Simulation summary

Q: What does DFT-r2SCAN give for the O-O pair (interstitial O) in RuAl (space group Pm-3m) (CsCl type structure, 108-site supercell, 2.83 Å apart, sharing no host neighbours, each O beside 2 Al)?
A: The excess relaxation volume of the pair over the two separated defects combined is 0.8 Å^3, the largest shift in position of any host atom is 0.31 Å, the partial charge on oxygen from Bader analysis is -1.44 e and the shortest O-Al interatomic distance is 1.80 Å.

Q: What does LDA on r2SCAN+rVV10 geometries give for a short-circuited Pt(001)/PbTiO₃(001)/Pt(001) capacitor with a tetragonal P4mm film (17 cation planes thick, ending in PbO, fcc Pt strained to fit the film, single domain, with Ba in place of all the outermost cations at its top interface) (remark: not checked against measurements; an interface reacted)?
A: The energy per unit area for upward polarization relative to downward is -0.19 J m⁻².

Task: estimate the HSE06 (partly with r2SCAN force constants) + T-matrix and Boltzmann transport result for a P-for-Al substitution (PAl) in zinc-blende AlAs (charge +2, defect conc. 1E20 cm-3, w/o free-carrier scattering) (remark: the same calculation in r2SCAN missed its lab check on dopants that give free carriers; the defect's scattering is probably a little low).
Answer: lattice contribution to the thermal conductivity at 200 K 86.6 W/mK, lattice contribution to the thermal conductivity at 400 K 45.6 W/mK and lattice contribution to the thermal conductivity at 600 K 30.9 W/mK

Task: estimate the r2SCAN+rVV10 result for a rutile cell of 12 TiO₂ formula units with 2 Ti replaced with Gd and 1 O atom removed (lowest-energy arrangement identified, zero stress, space group P1, ideal rutile cell setting with a ≤ b) (remark: not checked against measurements; the rutile cell is partly reconstructed; the rutile cell can't hold a distortion that may lower it; the cell is polar, so this may be a frozen ferroelectric's response; undoped rutile TiO2 comes out much too soft; includes local shifts around the defects).
Answer: ionic dipole moment per unit volume from formal charges 12.8 μC cm⁻²

Task: estimate the r2SCAN+rVV10 result for (Al, Y)-codoped ZrO₂ in the antipolar Pbca structure (3.12% and 3.12% cation substitution, respectively, with compensating vacancies at 1.56% of O sites) (unstressed, disorder represented by a single Zr₃₀AlYO₆₃ quasirandom cell).
Answer: O effective coordination number 3.4 and average length of bonds to O 2.136 Å

Q: What does transition-state theory on HSE06-D3(BJ)//r2SCAN+rVV10 give for the reaction N-H* + MoCl5 → N-MoCl4* + HCl at a full inhibitor layer of HCOOH (bound by HCOOH + NH2* → CHO2* + NH3; 4.3 per nm²) on a-Si₃N₄ surface bearing 4.3 NH₂ groups and 4.3 NH groups per nm² (1.16 nm² supercell, gas pressure 10 Pa) (remark: not checked against measurements; its edge-sharing tetrahedra may be unusually reactive; one patch of a glass that a learned potential made; the slab has a lower form; with estimated vibrations)?
A: The log10 of net reaction events per site per second at 250 °C, disregarding competing reactions is -0.1, the log10 of net reaction events per site per second at 400 °C, disregarding competing reactions is -0.3 and the log10 of net reaction events per site per second at 550 °C, disregarding competing reactions is -0.3.

Task: estimate the optB88-vdW//r2SCAN+rVV10 result for bis(ethylcyclopentadienyl)ruthenium adsorbed on a full inhibitor layer of ethanol (bound by EtOH + OH* → C2H5O* + H2O; 5.9 per nm²), less one molecule per cell, on amorphous HfO₂ with 6.7×10¹⁴ OH/cm² (cell footprint 1.19 nm²) (remark: not checked against measurements; one patch of a glass that a learned potential made).
Answer: adsorption energy for molecular (undissociated) adsorption, negative if favourable -1.16 eV

Q: What does DFT-r2SCAN give for interstitial H next to interstitial O in cubic Y2O3 (space group Ia-3) (charge +1, atom: O with 1 H at 0.99 Å, 4 Y at 2.37 to 2.81 Å and 1 O at 2.72 Å, 1.0 Å from the defect)?
A: The ground-state Bader charge of O is -1.44 e and the defect-induced change in the Bader charge on oxygen is 0.03 e.

Q: What does DFT-PBEsol give for a 6-atom Ru nucleus on low-cristobalite SiO₂(101) covered with 4.9 NH₂ per nm² (lowest-energy structure found, unreacted with the surface) (remark: the same calculation in r2SCAN+rVV10 missed its lab check; may include a change of the surface itself; an atom lies within the surface; includes the cost of raising sunken adatoms to the surface; the surface is metastable, as it has a lower form)?
A: The −E_form per atom of the adsorbed cluster, relative to isolated adatoms (positive = stable) is 1.64 eV and the E_detach (one atom to an isolated adatom) is 2.82 eV.

Q: What does vdW-DF2 give for Sn(iPr)(NMe2)3 adsorbed on bare Cu(111) (coverage 0.67 per nm², reacted: split into SnC7H19N2 (on Cu) and C2H6N (on Cu), 1 Sn-N bond opened) (remark: the same calculation in r2SCAN+rVV10 missed its lab check; other products may be lower)?
A: The reactive adsorption energy relative to the gas-phase molecule (negative = exothermic) is -1.49 eV.

Q: What does DFT-r2SCAN give for interstitial H in a stack of amorphous HfO2 between Ru(0001) electrodes (3.2 Å inside the electrode from interface 1, 10.5×10¹³ per cm²) (remark: one site in one model)?
A: The H–Ru bond length, the shortest bond of the H atom is 1.92 Å and the Bader effective charge of the H atom (negative = electrons gained) is -0.24 e.

Q: What does ωB97M-V/SMD//B3LYP-D4 with 12 explicit outer waters give for the aqueous half-reaction [Cu(C4H4NO2)(H2O)4]⁺ + e⁻ ⇌ [Cu(C4H4NO2)(H2O)] + 3 H2O (ligand, in any protonation state: succinimidate) (remark: the method's mean absolute error on like measurements is 0.19 V)?
A: The standard reduction potential vs. SHE is 0.30 V.

Task: estimate the PBEsol + a wind-force scattering model result for the jump of one solute Mg atom into a neighboring Ru vacancy in Ru (space group P63/mmc) (2.7 Å jump with fractional vector 1, 1, 0) (remark: the same calculation in r2SCAN missed its lab check; its sign is often wrong in transition metals).
Answer: electron-wind parameter K = ρZ_wind for I ∥ jump vector, counted negative when the wind drives the atom along the electron flow 35 μΩ-cm

Task: estimate the harmonic transition-state theory on r2SCAN+rVV10//rev-vdW-DF2 result for the surface reaction MoO₂I₂_ads → MoO₂I_ads + I_ads on single-crystal Mo(321) (remark: the same calculation in rev-vdW-DF2 missed its lab check on barriers; it probably has a faster way to split).
Answer: log₁₀ of the forward rate constant kf (s⁻¹) at 200 °C 10.9, log₁₀ of the forward rate constant kf (s⁻¹) at 300 °C 11.2, log₁₀ of the forward rate constant kf (s⁻¹) at 400 °C 11.4, lg(k_rev/s⁻¹) at 300 °C, site-normalised, unit coverages 9.4 and log10 of the probability of reaction per surface impingement from the gas at 300 °C 0.0

Task: estimate the transition-state theory with Eckart tunneling on PBE0-D3(BJ)//ωB97X-D3(BJ) result for the gas-phase oxidative addition CuCp + NH3 → CuH(NH2)Cp (remark: the same calculation in ωB97M-V missed its lab check on rates; needs a change of spin, so may be far slower; may be far slower at low pressure; the pair may be trapped as a complex; a path in another spin may be far faster).
Answer: triplet-channel log₁₀[k∞(100 °C)/(cm³ molecule⁻¹ s⁻¹)] -39.8, triplet-channel log₁₀[k∞(200 °C)/(cm³ molecule⁻¹ s⁻¹)] -33.9, triplet-channel log₁₀[k∞(300 °C)/(cm³ molecule⁻¹ s⁻¹)] -30.0 and triplet-channel log₁₀[k∞(400 °C)/(cm³ molecule⁻¹ s⁻¹)] -27.1

Task: estimate the DFT-PBEsol result for a rutile cell of 16 TiO₂ formula units with 2 Ti replaced with Al and 1 O atom removed (lowest arrangement found, (100) film at -1% biaxial strain, space group Cm, the ideal rutile cell's axes, single domain at 0 K and fixed strain) (remark: the same calculation in r2SCAN+rVV10 missed its lab check; the rutile cell can't hold a distortion that may lower it; the cell is polar, so this may be a frozen ferroelectric's response; undoped rutile TiO2 comes out much too soft).
Answer: cross-plane relative permittivity εr from the D–E chord between ±1 MV/cm 102, out-of-plane polarization change ΔP⊥ under a field of 1 MV/cm applied in the stiffer sense 8.44 μC cm⁻² and energy stored per unit volume at a through-thickness field of 1 MV/cm of the stiffer polarity 3.75 J/cm³

Q: What does PBE0-D3(BJ)/SMD//B3LYP-D4 give for Ge–Si bond oxidation in Ge(SiH₃)(OH)₂-SiH₃ (SiGe cluster model) by aqueous H₂O₂ (explicit solvation by 2 extra H2O, etchant conc. 1 M, nonconcerted oxidation, alternate mechanism to the lowest found) (remark: this method missed its lab check; ωB97M-V's barriers for Ge and SiGe are far above those from measured etch rates)?
A: The effective activation Gibbs energy at 25 °C (maximum rise above the lowest preceding minimum, reactants included) is 79.7 kJ mol⁻¹.

Q: What does scalar-relativistic r2SCAN give for an isolated neutral S–K atom pair (lowest unrestricted SCF solution located)?
A: The expectation value of the total spin-squared operator S² at r = 1 Å is 0.75, the expectation value of the total spin-squared operator S² at r = 1.1 Å is 0.75, the expectation value of the total spin-squared operator S² at r = 1.2 Å is 0.75, the expectation value of the total spin-squared operator S² at r = 1.3 Å is 0.75, the expectation value of the total spin-squared operator S² at r = 1.4 Å is 0.75 and the expectation value of the total spin-squared operator S² at r = 1.5 Å is 0.75.

Q: What does ωB97M-V//PBE0-D3(BJ) in PySCF give for the gas-phase reaction BiCl3 + H2O → BiCl2(OH) + HCl (remark: not checked against measurements; the saddle lies below the separated products; the barrier from the reactants' complex may be much higher)?
A: The enthalpy of activation, ΔH‡, at T = 298 K for a single step, with separated reactants as the zero of enthalpy is 36.6 kJ mol⁻¹.

Q: What does PBE0-D3(BJ)//ωB97X-D3(BJ) give for the gas-phase dissociative electron attachment e⁻ + SbH2(tBu) → SbH(tBu)⁻ + H (remark: not checked against measurements)?
A: The thermochemical threshold at 0 K is 1.56 eV.

Task: estimate the r2SCAN+rVV10 result for individual Re atom on a free-standing graphene membrane with one C vacancy, its 3 undercoordinated neighbours replaced by N (transition state for permeation through the layer).
Answer: distance from the sheet's mid-plane 0.94 Å, Bader partial charge of rhenium 1.31 e, Hirshfeld spin population of Re, N↑ − N↓ 0.18 μB, net magnetic moment (spin) 0 μB, nearest-neighbour Re–N distance 1.84 Å and nearest-neighbour Re–C distance 2.40 Å

Task: estimate the PBE0-D3(BJ)//ωB97X-D3(BJ) result for the gas-phase dissociative electron attachment e⁻ + WCl5(OH) → WCl4(OH) + Cl⁻ (remark: not checked against measurements).
Answer: thermochemical threshold at 0 K -1.36 eV

Task: estimate the r2SCAN on rescaled PBEsol geometries result for a suspended (111)-oriented film, 2.2 nm in thickness, of Co (space group Fm3̄m) (number of atomic layers N = 11) (remark: this method missed its lab check on elements' work functions).
Answer: electron work function 5.10 eV

Task: estimate the DFT-r2SCAN result for cleavage along the (0001) plane of Al₂O₃ (space group R3̄c) (corundum phase, Al termination on both faces, interlayer spacing 0.48 Å at the cleavage plane).
Answer: decohesion stress at 1.05 Å opening without atomic relaxation 41.3 GPa, decohesion stress at 1.4 Å opening without atomic relaxation 28.2 GPa, decohesion stress at 1.9 Å opening without atomic relaxation 15.1 GPa, decohesion stress at 2.6 Å opening without atomic relaxation 5.80 GPa and decohesion stress at 3.6 Å opening without atomic relaxation 1.59 GPa

Q: What does rev-vdW-DF2 with HSE06 band edges give for a B-for-Zr substitution (BZr) in HfZrO₄ (space group P2₁) (ordered compound, μi set to the pure elements) (remark: not checked against measurements)?
A: The midgap formation energy is 5.25 eV and the stable charge state q at midgap EF is -1 e.

Q: What does DFT (LDA) give for perovskite SrHfO3 ((001) film at +2% biaxial strain, space group Pnma, pseudocubic axes a ≤ b, single domain at 0 K and fixed strain) (remark: not checked against measurements)?
A: The cross-plane relative permittivity εr from the D–E chord between ±1 MV/cm is 26.2, the out-of-plane polarization change ΔP⊥ under an applied field of 1 MV/cm is 2.24 μC cm⁻² and the stored energy density U (E = 1 MV/cm, out of plane) is 1.12 J/cm³.

Task: estimate the RPBE//rev-vdW-DF2 result for cyclo[C(CH₃)(SiI₃)CHCHCHCH]* → cyclo[C(CH₃)(SiI₂)CHCHCHCH]* + I* on Si-terminated PtSi(011) (b < a < c) (remark: not checked against measurements).
Answer: energy change of the surface reaction, each species adsorbed on its own -1.17 eV

Q: What does RPBE give for the junction of face-centered cubic copper (111) with ScAl(110) in the CsCl structure (bottom-up sequence, lattice matching 20:7 (surface cells), largest strain 0.9%, in-plane rotation of close-packed rows 6° per successive crystal) (remark: the same calculation in r2SCAN missed its lab check; an idealized interface)?
A: The Cu/ScAl work of adhesion, Cu lower and ScAl upper is 2.07 J m⁻².

Task: estimate the ωB97X-D3(BJ) result for gaseous RhF⁺ (quartet, cation of: rhodium monofluoride).
Answer: Rh–F interatomic distance 1.812 Å

Task: estimate the r2SCAN-D4//ωB97X-D3(BJ) result for the gas-phase dissociative ionization e⁻ + InCl2(OEt) → InCl2 + OEt⁺ (rearranged) + 2 e⁻ (remark: not checked against measurements).
Answer: thermochemical threshold at 0 K 9.10 eV

Task: estimate the r2SCAN on r2SCAN+rVV10 geometries result for intact adsorbed MeNH2 on pristine NiAl (110) facet (surface coverage 1.08 nm⁻²).
Answer: Φ_(surface+adsorbate) 3.69 eV

Task: estimate the DFT-r2SCAN result for an O atom (bonded to 2 In, 1 Ga and 1 Zn; 2.88 Å from the defect) at interstitial H (charge +1; as a hydroxyl; nearest metals In at 2.5 Å, Ga at 2.7 Å, In at 2.7 Å, In at 2.8 Å and In at 3.1 Å) in In-Ga-Zn oxide (amorphous, 2:1:1 metal atomic ratio) (remark: such values missed their lab check; a learned potential made the glass).
Answer: C_Q(¹⁷O) -0.92 MHz and quadrupolar asymmetry parameter ηQ 0.64